DFT results

Compound, Space group, Case, Method, Remark, Result
SiC, P-6m2, +2.4% biaxial strain in the (0001) plane, GFN1-xTB (tight binding), -, strain energy Es 32.41 meV per atom; mean in-plane stress (negative in compression) 12.88 GPa
Ba2ZrTiO6, "P4/mmm, no. 123", +2% uniaxial strain parallel to [001], r2SCAN, -, "strain energy Es 4.052 meV per atom; σ (uniaxial, tension positive) 4.897 GPa"
3R-copper indium oxide, -, "-3% biaxial strain parallel to (0001), zero out-of-plane strain", PBEsol, -, strain energy Es 21.98 meV per atom; mean in-plane stress (negative in compression) -8.739 GPa
Sr2RuSnO6, I4/m, -0.8% biaxial strain in the (001) plane, MACE-MPA-0 (machine-learned potential), -, strain energy Es 1.194 meV per atom; mean in-plane stress (negative in compression) -1.840 GPa
MoCrSi2, "P2_1, no. 4", +1.6% (100) biaxial strain, CHGNet 0.3.0 (machine-learned potential), -, strain energy Es 2.754 meV per atom; mean in-plane stress (negative in compression) 1.993 GPa
2H-germanium, -, shear strain of +2.4% between the [11-20] and [0001] directions, AM05, -, strain energy Es 1.597 meV per atom; shearing stress 0.870 GPa
hexagonal YFO, "P6_3/mmc, no. 194", +4.5% (0001) biaxial strain, MACE-MPA-0 (machine-learned potential), not the ground state, strain energy Es 26.33 meV per atom; mean in-plane stress (negative in compression) 6.991 GPa
GeSi2O6, "C2, no. 5", "+3% biaxial strain parallel to (001), zero out-of-plane strain", PBEsol, -, strain energy Es 5.022 meV per atom; mean in-plane stress (negative in compression) 2.220 GPa
Pb3HfTi2O9, "P-3m1, no. 164", -1% (10-10) biaxial strain, PBE, -, strain energy Es 2.257 meV per atom; mean in-plane stress (negative in compression) -2.550 GPa
rutile-type ruthenium oxide, -, -2.4% (001) biaxial strain, MACE-MPA-0 (machine-learned potential), -, strain energy Es 9.810 meV per atom; mean in-plane stress (negative in compression) -6.334 GPa
MoCr3O8, P2/m, "-2.4% uniaxial strain along [001], other dimensions held", PET-OMat-S (machine-learned potential), -, "strain energy Es 4.571 meV per atom; σ (uniaxial, tension positive) -5.852 GPa"
TaNbC2, "P4/mmm, no. 123", +2% (110) biaxial strain, PET-OMat-S (machine-learned potential), -, strain energy Es 17.98 meV per atom; mean in-plane stress (negative in compression) 12.22 GPa